Computed values

Crystal & Symmetry & System & Theory & Remark & Result \\
\hline
CN adsorbed on Mo/Si-terminated tetragonal MoSi2(110) & - & - & optB88-vdW//rev-vdW-DF2 & the same calculation in rev-vdW-DF2 missed its lab check & energy of formation from CH$_{4}$(g), NH$_{3}$(g) and H$_{2}$(g) 2.15 eV \\
CH$_{3}$C(CH$_{3}$)CH$_{3}$* on mixed Ru/Si-terminated RuSi(110) (CsCl structure) & - & - & rev-vdW-DF2 & this method missed its lab check & formation energy w.r.t. CH$_{4}$(g) + H$_{2}$(g) 2.31 eV \\
hydrogen adatom on CH$_{3}$-precovered molybdenum (110) (7.1 × 10¹⁴ CH$_{3}$ per cm²) & - & simulation cell of 1.12 nm² in the surface plane & RPBE//rev-vdW-DF2 & the same calculation in rev-vdW-DF2 missed its lab check on clean surfaces & ΔE$_{f}$ (vs. H$_{2}$(g)) -0.41 eV; ΔE$_{ads}$ relative to the clean surface (positive = weaker adsorption) 0.17 eV \\
Cu(CH3N(CH3)CH2CH(CH2)O)(dmap) adsorbed on Al-terminated θ-CuAl2(001) & - & dmap: 1-dimethylamino-2-propoxide & optB88-vdW//rev-vdW-DF2 & the same calculation in rev-vdW-DF2 missed its lab check; a bond is so stretched that an adsorbate may be little more than its pieces & formation energy E$_{f}$ with respect to solid copper and gaseous CH$_{4}$, H$_{2}$O, NH$_{3}$ and H$_{2}$ 5.94 eV \\
Ti(N(CH3)2)2(NH3)Cp adsorbed on N/Ti-terminated TiN(100) & - & - & optB88-vdW//rev-vdW-DF2 & the same calculation in rev-vdW-DF2 missed its lab check & E$_{form}$ using solid Ti and CH$_{4}$, NH$_{3}$ and H$_{2}$ gases as references 5.45 eV \\
SiClF$_{2}$ on Si-terminated CoSi$_{2}$(111) & - & - & r2SCAN+rVV10//rev-vdW-DF2 & the same calculation in rev-vdW-DF2 missed its lab check & formation energy ΔE$_{f}$ with respect to gaseous HF, SiH$_{4}$, HCl and H$_{2}$ -4.64 eV \\
CCHC adsorbed on the Ru(10-15) surface & - & - & RPBE//rev-vdW-DF2 & the same calculation in rev-vdW-DF2 missed its lab check & formation energy w.r.t. CH$_{4}$(g) + H$_{2}$(g) 4.17 eV \\
TaCp adsorbed on N-terminated ε-TaN(10-11) & - & - & optB88-vdW//rev-vdW-DF2 & the same calculation in rev-vdW-DF2 missed its lab check & E$_{form}$ (ref. Ta(s), CH$_{4}$(g), H$_{2}$(g)) 3.89 eV \\
SiCH3 adsorbed on Si-terminated PtSi(011) (axes b < a < c) & - & - & RPBE//rev-vdW-DF2 & the same calculation in rev-vdW-DF2 missed its lab check & energy of formation from CH$_{4}$(g), SiH$_{4}$(g) and H$_{2}$(g) 0.36 eV \\
W2N & I41/amd & neutral W vacancy & r²SCAN & not checked against measurements; may be off by 1 eV or more, as the host rearranges round the W vacancy; the host's order may not be its lowest; the ideal crystal is unstable in this method; two searches gave different forms of the vacancy; the vacancy reconstructs & E$_{f}$ (bulk W reference) -2.23 eV \\
H_i in amorphous InGaZnO$_{4}$ with a low mass density of 5.24 g/cm³ & - & mean of 5 sites, hydroxyl O bonded to 1 Ga + 1 Zn, E$_{F}$ = E$_{CBM}$, relative to ½H$_{2}$ & HSE & a learned potential made the glass; not checked against measurements & defect formation energy, q = +1 -0.54 eV \\
Cl on O's site in amorphous In-Ga-Zn oxide (In:Ga:Zn = 2:2:1) & - & mean over sites, Fermi level at the conduction band minimum, against ½Cl2 and ½O2 & HISS & a learned potential made the glass; not checked against measurements & defect formation energy, q = +1 2.45 eV \\
interstitial fluorine in amorphous indium zinc oxide (In:Zn = 1:1) & - & site of a threefold-coordinated fluoride anion at charge -1, F–Zn distances of 2.00, 2.11 and 2.27 Å, Fermi energy at the conduction band edge, with respect to ½F$_{2}$ & HSE & a learned potential made the glass; not checked against measurements; one site in one model & defect formation energy, q = -1 -2.47 eV \\
CH2N(CH2)CH2C(CH2)O adsorbed on Cu(111) & - & - & rev-vdW-DF2 & this method missed its lab check & formation energy ΔE$_{f}$ with respect to gaseous CH$_{4}$, H$_{2}$O, NH$_{3}$ and H$_{2}$ 6.75 eV \\
surface-bound SiHN(CH$_{3}$)$_{2}$ on (210)-oriented TiSi (silicon termination, axial lengths b < c < a) & - & - & RPBE//rev-vdW-DF2 & the same calculation in rev-vdW-DF2 missed its lab check & formation energy ΔE$_{f}$ with respect to gaseous CH$_{4}$, NH$_{3}$, SiH$_{4}$ and H$_{2}$ 1.83 eV \\
MoBr on Si-terminated Mo$_{5}$Si$_{3}$(110) & - & - & RPBE//rev-vdW-DF2 & the same calculation in rev-vdW-DF2 missed its lab check & E$_{form}$ (ref. Mo(s), HBr(g), H$_{2}$(g)) -0.34 eV \\